r2SCAN meta-GGA run on monoclinic Na2CrFeF6 (C2/m, #12), biaxially strained by -2% in the (001) plane finished: net magnetization = 0.8 μB per atom
PBE+U run on CdMnO2 (C2/m), -0.8% uniaxial strain along [100] finished: net magnetization = 0.0 μB per atom